Simulation summary

- CuSeO3 (C2/m): r2SCAN+rVV10 in-plane conduction-band effective mass 5.0 m_0, electron density-of-states effective mass 7.2 m_0, CB effective density of states at 300 K 4.8e+20 per cm³, energy separation to the next conduction band of the same spin 0.07 eV, valence-band hole effective mass 6.6 m_0, hole effective mass parallel to the layers 4.8 m_0
- CuI2Cl (P2_1/m, No. 11): r2SCAN+rVV10 in-plane conduction-band effective mass 1.6 m_0, electron density-of-states effective mass 2.7 m_0, CB effective density of states at 300 K 1.1e+20 per cm³, gap to the next-higher conduction band 0.12 eV, valence-band hole effective mass 2.4 m_0, hole effective mass parallel to the layers 3.4 m_0
- CH3O3PSn (P2_1/c, No. 14): r2SCAN+rVV10 in-plane conduction-band effective mass 0.82 m_0, electron density-of-states effective mass 0.96 m_0, CB effective density of states at 300 K 2.4e+19 per cm³, gap to the next-higher conduction band 0.02 eV, valence-band hole effective mass 3.6 m_0, hole effective mass parallel to the layers 2.7 m_0
- PtTiS4 (P2/m, No. 10): r2SCAN+rVV10 in-plane conduction-band effective mass 0.57 m_0, electron density-of-states effective mass 3.0 m_0, CB effective density of states at 300 K 1.3e+20 per cm³, gap to the next-higher conduction band 0.28 eV, valence-band hole effective mass 1.2 m_0, hole effective mass parallel to the layers 1.2 m_0
- LiTc2Br8 (P1, No. 1): r2SCAN+rVV10 in-plane conduction-band effective mass 5.5 m_0, electron density-of-states effective mass 4.3 m_0, CB effective density of states at 300 K 2.2e+20 per cm³, energy separation to the next conduction band of the same spin 0.10 eV, valence-band hole effective mass 15 m_0, hole effective mass parallel to the layers 11 m_0
- ZrS2I2 (P-1, No. 2): r2SCAN+rVV10 in-plane conduction-band effective mass 3.7 m_0, electron density-of-states effective mass 5.1 m_0, CB effective density of states at 300 K 2.9e+20 per cm³, gap to the next-higher conduction band 0.98 eV, valence-band hole effective mass 1.9 m_0, hole effective mass parallel to the layers 2.4 m_0
- ScOBr (Pmmn, No. 59): r2SCAN+rVV10 in-plane conduction-band effective mass 1.2 m_0, electron density-of-states effective mass 3.4 m_0, CB effective density of states at 300 K 1.6e+20 per cm³, gap to the next-higher conduction band 0.28 eV, valence-band hole effective mass 1.7 m_0, hole effective mass parallel to the layers 1.1 m_0
- MnTi2S6 (C2/m, No. 12): r2SCAN+rVV10 in-plane conduction-band effective mass 0.59 m_0, electron density-of-states effective mass 2.5 m_0, CB effective density of states at 300 K 9.7e+19 per cm³, energy separation to the next conduction band of the same spin 0.11 eV, valence-band hole effective mass 0.30 m_0, hole effective mass parallel to the layers 0.20 m_0
- NaClO4·2H2O (P-1, No. 2): r2SCAN+rVV10 in-plane conduction-band effective mass 0.60 m_0, electron density-of-states effective mass 0.58 m_0, CB effective density of states at 300 K 1.1e+19 per cm³, gap to the next-higher conduction band 1.88 eV, valence-band hole effective mass 19 m_0, hole effective mass parallel to the layers 16 m_0
- AgBSe2 (P-1, No. 2): r2SCAN+rVV10 in-plane conduction-band effective mass 0.45 m_0, electron density-of-states effective mass 0.90 m_0, CB effective density of states at 300 K 2.1e+19 per cm³, gap to the next-higher conduction band 1.62 eV, valence-band hole effective mass 1.4 m_0, hole effective mass parallel to the layers 1.0 m_0
- InCl2F (Immm, No. 71): r2SCAN+rVV10 in-plane conduction-band effective mass 0.40 m_0, electron density-of-states effective mass 0.44 m_0, CB effective density of states at 300 K 7.2e+18 per cm³, gap to the next-higher conduction band 3.95 eV, valence-band hole effective mass 3.4 m_0, hole effective mass parallel to the layers 6.2 m_0
- CaPO3F·2H2O (P-1, No. 2): r2SCAN+rVV10 in-plane conduction-band effective mass 0.53 m_0, electron density-of-states effective mass 0.53 m_0, CB effective density of states at 300 K 9.7e+18 per cm³, gap to the next-higher conduction band 2.01 eV, valence-band hole effective mass 8.2 m_0, hole effective mass parallel to the layers 6.4 m_0
- As2O3 (C2, No. 5): r2SCAN+rVV10 in-plane conduction-band effective mass 1.0 m_0, electron density-of-states effective mass 1.4 m_0, CB effective density of states at 300 K 4.3e+19 per cm³, gap to the next-higher conduction band 0.72 eV, valence-band hole effective mass 1.3 m_0, hole effective mass parallel to the layers 1.0 m_0
- InVTe2O8 (P2_1/c, No. 14): r2SCAN+rVV10 in-plane conduction-band effective mass 6.3 m_0, electron density-of-states effective mass 4.2 m_0, CB effective density of states at 300 K 2.2e+20 per cm³, gap to the next-higher conduction band 0.00 eV, valence-band hole effective mass 7.3 m_0, hole effective mass parallel to the layers 8.5 m_0
- TbTmS2Cl2 (Pmm2, No. 25): r2SCAN+rVV10 in-plane conduction-band effective mass 0.89 m_0, electron density-of-states effective mass 1.1 m_0, CB effective density of states at 300 K 2.9e+19 per cm³, gap to the next-higher conduction band 0.19 eV, valence-band hole effective mass 0.56 m_0, hole effective mass parallel to the layers 0.37 m_0
- InSbS4 (P2/m, No. 10): r2SCAN+rVV10 in-plane conduction-band effective mass 0.50 m_0, electron density-of-states effective mass 0.99 m_0, CB effective density of states at 300 K 2.5e+19 per cm³, gap to the next-higher conduction band 1.79 eV, valence-band hole effective mass 0.81 m_0, hole effective mass parallel to the layers 0.60 m_0
- Ti2Te2O5F5 (P2_1/m, No. 11): r2SCAN+U+rVV10 in-plane conduction-band effective mass 12 m_0, electron density-of-states effective mass 9.2 m_0, CB effective density of states at 300 K 7e+20 per cm³, energy separation to the next conduction band of the same spin 0.00 eV, absolute energy difference between the majority- and minority-spin conduction band edges 0.03 eV, valence-band hole effective mass 8.6 m_0
- NpO2(CO3) (Imm2, No. 44): r2SCAN+rVV10 in-plane conduction-band effective mass 37 m_0, electron density-of-states effective mass 28 m_0, CB effective density of states at 300 K 3.8e+21 per cm³, energy separation to the next conduction band of the same spin 0.28 eV, valence-band hole effective mass 29 m_0, hole effective mass parallel to the layers 19 m_0
- HfSnS3 (P2_1/m, No. 11): r2SCAN+rVV10 in-plane conduction-band effective mass 0.67 m_0, electron density-of-states effective mass 1.7 m_0, CB effective density of states at 300 K 5.4e+19 per cm³, gap to the next-higher conduction band 0.29 eV, valence-band hole effective mass 0.42 m_0, hole effective mass parallel to the layers 0.33 m_0
- NbSe2ICl (P-1, No. 2): r2SCAN+rVV10 in-plane conduction-band effective mass 1.1 m_0, electron density-of-states effective mass 2.0 m_0, CB effective density of states at 300 K 7.3e+19 per cm³, gap to the next-higher conduction band 0.65 eV, valence-band hole effective mass 3.0 m_0, hole effective mass parallel to the layers 2.9 m_0
- ThSe2Br2 (C2/m, No. 12): r2SCAN+rVV10 in-plane conduction-band effective mass 0.63 m_0, electron density-of-states effective mass 1.9 m_0, CB effective density of states at 300 K 6.6e+19 per cm³, gap to the next-higher conduction band 0.54 eV, valence-band hole effective mass 2.1 m_0, hole effective mass parallel to the layers 3.6 m_0
- β-TeO2 (Pbca): r2SCAN+rVV10 in-plane conduction-band effective mass 0.47 m_0, electron density-of-states effective mass 0.58 m_0, CB effective density of states at 300 K 1.1e+19 per cm³, gap to the next-higher conduction band 0.47 eV, valence-band hole effective mass 1.1 m_0, hole effective mass parallel to the layers 0.85 m_0
- HgTaI6 (C2/m, No. 12): r2SCAN+rVV10 in-plane conduction-band effective mass 0.23 m_0, electron density-of-states effective mass 2.8 m_0, CB effective density of states at 300 K 1.2e+20 per cm³, energy separation to the next conduction band of the same spin 0.33 eV, valence-band hole effective mass 0.34 m_0, hole effective mass parallel to the layers 0.23 m_0
- C8H8Ag2N6O7S (Cc): r2SCAN+rVV10 in-plane conduction-band effective mass 11 m_0, electron density-of-states effective mass 8.8 m_0, CB effective density of states at 300 K 6.5e+20 per cm³, gap to the next-higher conduction band 0.00 eV, valence-band hole effective mass 41 m_0, hole effective mass parallel to the layers 38 m_0
- TmAlS3 (Ama2): r2SCAN+rVV10 in-plane conduction-band effective mass 0.45 m_0, electron density-of-states effective mass 0.99 m_0, CB effective density of states at 300 K 2.5e+19 per cm³, gap to the next-higher conduction band 0.09 eV, valence-band hole effective mass 1.8 m_0, hole effective mass parallel to the layers 3.5 m_0
- GaSe2 (P-1, No. 2): r2SCAN+rVV10 in-plane conduction-band effective mass 0.43 m_0, electron density-of-states effective mass 1.5 m_0, CB effective density of states at 300 K 4.7e+19 per cm³, gap to the next-higher conduction band 0.35 eV, valence-band hole effective mass 2.3 m_0, hole effective mass parallel to the layers 1.9 m_0
- MnAlCl6 (C2, No. 5): r2SCAN+U+rVV10 in-plane conduction-band effective mass 2.7 m_0, electron density-of-states effective mass 2.4 m_0, CB effective density of states at 300 K 9e+19 per cm³, energy separation to the next conduction band of the same spin 4.95 eV, absolute energy difference between the majority- and minority-spin conduction band edges 2.69 eV, valence-band hole effective mass 2.8 m_0
- AgCrP2S6 (P2/c): r2SCAN+rVV10 in-plane conduction-band effective mass 5.0 m_0, electron density-of-states effective mass 6.2 m_0, CB effective density of states at 300 K 3.8e+20 per cm³, energy separation to the next conduction band of the same spin 0.00 eV, valence-band hole effective mass 2.0 m_0, hole effective mass parallel to the layers 2.0 m_0
- C4H6FKN2O6S (P-1, No. 2): r2SCAN+rVV10 in-plane conduction-band effective mass 15 m_0, electron density-of-states effective mass 14 m_0, CB effective density of states at 300 K 1.3e+21 per cm³, gap to the next-higher conduction band 0.01 eV, valence-band hole effective mass 17 m_0, hole effective mass parallel to the layers 16 m_0
- C22H34MnN6O12 (P-1, No. 2): r2SCAN+rVV10 in-plane conduction-band effective mass 5.0 m_0, electron density-of-states effective mass 6.2 m_0, CB effective density of states at 300 K 3.9e+20 per cm³, energy separation to the next conduction band of the same spin 0.53 eV, absolute energy difference between the majority- and minority-spin conduction band edges 0.02 eV, valence-band hole effective mass 31 m_0
- NpCl2F2 (P-1, No. 2): r2SCAN+rVV10 in-plane conduction-band effective mass 44 m_0, electron density-of-states effective mass 22 m_0, CB effective density of states at 300 K 2.6e+21 per cm³, energy separation to the next conduction band of the same spin 0.06 eV, valence-band hole effective mass 7.6 m_0, hole effective mass parallel to the layers 5.2 m_0
- MnTiS4 (P2/m): r2SCAN+rVV10 in-plane conduction-band effective mass 0.84 m_0, electron density-of-states effective mass 2.7 m_0, CB effective density of states at 300 K 1.1e+20 per cm³, energy separation to the next conduction band of the same spin 0.04 eV, valence-band hole effective mass 0.33 m_0, hole effective mass parallel to the layers 0.22 m_0